Computed values

The (001) surface of TaPt2 (Pnma) (12.8 Å film) was studied in r2SCAN+D3(BJ), where its E_vac − EF equals 4.14 eV.
Within HSE06, neutral F_i in K3Ta2NbO9 (Cmmm) (30-atom cell, from the pure elements) (remark: doubtful: it includes the strain energy of another functional's geometry) is found to have a formation energy E_f of 1.23 eV.
S_B in hexagonal MgB2 (1 in 48) was studied in PET-MAD-S 1.6 (machine-learned potential), where its ΔE_sub equals -0.42 eV.
A sheet of Pb2ZnO2Cl2 (C2/m) (1 layer) was studied in LDA, where its E_vac − E_VBM equals 6.12 eV.
LiAg4Cu (Amm2) was studied in PET-MAD-S 1.6 (machine-learned potential), where its Debye temperature derived from elastic moduli equals 236.6 K.
Within PBEsol, the (001) facet of clinopyroxene CaFeGe2O6 (5.2 Å film) is found to have an E_vac − E_VBM of 4.84 eV.
Within r2SCAN+rVV10, the (100) surface of SrIrCoB2 (I-4m2) (7.5 Å film) (remark: doubtful) is found to have a density of electronic states g(E) within roughly 0.2 eV on either side of the Fermi level of 0.380 states/eV per atom.
S_O in K3MoO3F3 (R3) (1 in 12) was studied in DD-RSH-CAM, where its calculated largest energy gap near the Fermi level equals 6.201 eV and its calculated highest occupied to lowest unoccupied eigenvalue gap equals 6.201 eV.
Neutral Va_O (site 3 of 4) in TiHf2NbO8 (P1) (36-atom cell) was studied in r2SCAN, where its density of electronic states g(E) within roughly 0.4 eV on either side of the Fermi level equals 0.253 states/eV per atom, its spin polarisation in the vicinity of the Fermi level equals 55.55 %, its net spin magnetic moment per cell equals 2.902 μ_B and its highest spin moment of any atom equals 0.849 μ_B.
Within r2SCAN+SOC, neutral Mg_Au in CaMg2Au2 (P4/mmm) (30-atom cell) is found to have a density of electronic states g(E) within roughly 0.4 eV on either side of the Fermi level of 0.432 states/eV per atom.
Within HISS, a neutral O interstitial in Ti8PdSi2Sb4 (C2) (30-atom cell) is found to have a density of electronic states g(E) within roughly 0.4 eV on either side of the Fermi level of 0.464 states/eV per atom.
The (110) facet of Ba5Ga (P4/mmm) (5.8 Å film) was studied in PBEsol, where its density of electronic states g(E) within roughly 0.2 eV on either side of the Fermi level equals 1.573 states/eV per atom.
Within HSE06, the (10-10) facet of Ti3TaNb2Ru6 (P-3m1) (11.4 Å film) is found to have a calculated band gap of 0.00 eV.
Within HSE06, Co substituting for Ag in AgZn2GaO4 (I-42m) (1 in 4) (remark: doubtful: the moment doesn't fit the electron count, so bands are partly filled on this k-mesh) is found to have a calculated largest energy gap near the Fermi level of 1.316 eV, a calculated highest occupied to lowest unoccupied eigenvalue gap of 0.000 eV, a net spin magnetic moment per cell of 2.75 μ_B and a highest spin moment of any atom of 2.692 μ_B.
La5Cu4Zn (P4/mmm) was studied in PET-OMat-S (machine-learned potential) (remark: without LO-TO splitting), where its highest optical phonon frequency at Γ equals 116 cm^-1.
Sr_K in K2CN2 (C2/m) (1 in 14) was studied in r2SCAN+rVV10, where its ΔE_sub equals 0.92 eV.
Within PBEsol, Ni3Zn (I4/mmm) is found to have a density of electronic states g(E) within roughly 0.4 eV on either side of the Fermi level of 1.145 states/eV per atom, a spin polarisation in the vicinity of the Fermi level of -31.00 % and a highest spin moment of any atom of 0.361 μ_B.
Within HSE06, Sn2Si3Ge2C (Pm) is found to have a density of electronic states g(E) within roughly 0.4 eV on either side of the Fermi level of 0.061 states/eV per atom.
Within HSE06, Te_Cl in BaH2O7Cl2 (C2/c) (1 in 4) is found to have a calculated largest energy gap near the Fermi level of 4.593 eV, a calculated highest occupied to lowest unoccupied eigenvalue gap of 1.758 eV, a net spin magnetic moment per cell of 1 μ_B and a highest spin moment of any atom of 0.215 μ_B.
Within HSE06, the (100) facet of KCO2H (Cmcm) (11.7 Å film) is found to have an E_surf of 0.24 J m-2.
Within PBEsol, V substituting for Nb in NbPd2 (Immm) (1 in 9) is found to have a density of electronic states g(E) within roughly 0.4 eV on either side of the Fermi level of 0.654 states/eV per atom.
Ti4MnSe8 (I-4m2) was studied in vdW-DF2, where its density of electronic states g(E) within roughly 0.4 eV on either side of the Fermi level equals 0.614 states/eV per atom, its spin polarisation in the vicinity of the Fermi level equals 50.46 % and its highest spin moment of any atom equals 4.244 μ_B.
Within HISS, K2TlCl3 (Immm) (remark: doubtful) is found to have a conduction-band effective mass of 0.59 m₀.
CaYAuAg (F-43m) was studied in PET-OMat-S (machine-learned potential), where its volume per atom equals 23.8 Å³ per atom.